Crystal; Symmetry; Case; Theory; Remark; Result
Cs2K2Zn4Sb3P; Cm; +1.6% uniaxial strain along [001]; HSE06 hybrid DFT; -; "a 23.94 Å; b-axis lattice constant 4.442 Å; cell length c 7.855 Å; D_calc 4.220 g/cc; mean NN distance 2.943 Å; shortest Cs–neighbor distance in the first coordination shell 3.851 Å"
C2H6N4Se2; No. 14; biaxially strained by +1.5% in the (001) plane, cell otherwise fixed; rVV10; -; "reciprocal of the direction-averaged inverse hole effective mass 1.293 m0; strain energy 0.701 meV/atom; direction-averaged in-plane stress σ_ip (positive for tension) 0.587 GPa"
VS2H; R3m; -; r2SCAN+D3(BJ); -; m_e* 0.96 m0
InGaAl3P5; No. 160; -; DFT (PBEsol); -; calculated band-gap energy 1.03 eV
PtRhNi; No. 156; -; r2SCAN+rVV10; doubtful: it includes the strain energy of another functional's geometry; E_f 0.04 eV per atom
C2H8CdI2N4Te2; No. 14; -; rVV10; without LO-TO splitting; ω_max(Γ) 3483 1/cm
BFO (BiFeO3); No. 99; uniaxial [100] strain of +3%; r2SCAN+rVV10; -; calculated band-gap energy 1.51 eV
Na2AgTl3S6; No. 12; ε_biax = +2.25% in the (001) plane; HSE06 hybrid DFT; -; atomic volume 22.4 Å^3/atom
LaCu2BiO2Te2; No. 35; -; WC; -; calculated band-gap energy 0.50 eV
Sc3Ag3Te2Se4; C2/m; +3.38% shear strain between [001] and [010]; r2SCAN meta-GGA; -; calculated band-gap energy 0.71 eV
alpha-ditantalum carbide; -; -; v2-sregTM; -; density of states within about 0.2 eV of the Fermi energy 0.243 states/eV per atom
Fe7Co; No. 47; -; PET-OMat-S (machine-learned potential); -; "arithmetic mean of the Voigt and Reuss shear moduli 85.51 GPa; VRH-averaged elastic modulus E 213.3 GPa; ν_H 0.247; isotropic aggregate V_P 5.596 km s⁻¹; shear sound speed (polycrystalline) 3.242 km s⁻¹; Debye temperature from elastic constants 474.9 K"
Nd2Co2Al; No. 71; at 20 gigapascals; r2SCAN meta-GGA; -; net magnetization 1.24 μB/atom
Sc2LiGa2; No. 127; -; SevenNet-l3i5 (machine-learned potential); doubtful: it relaxed to a cell whose proportions differ from the given one's by over 8%; minimum optical phonon frequency ω_min at the Γ point (imaginary modes negative) 69.64 1/cm
Ti2RuFeO6; No. 8; -; MACE-MPA-0 (machine-learned potential); doubtful: it relaxed to a cell whose proportions differ from the given one's by over 8%; "arithmetic mean of the Voigt and Reuss shear moduli 20.97 GPa; VRH-averaged elastic modulus E 59.02 GPa; ν_H 0.407; isotropic aggregate V_P 5.849 km s⁻¹; shear sound speed (polycrystalline) 2.317 km s⁻¹; Debye temperature from elastic constants 318.2 K"
Sc4In3N7; No. 139; ε_biax = -0.5% in the (001) plane; DFT (PBEsol); -; "reciprocal of the direction-averaged inverse hole effective mass 0.478 m0; strain energy 0.761 meV/atom; direction-averaged in-plane stress σ_ip (positive for tension) -1.910 GPa"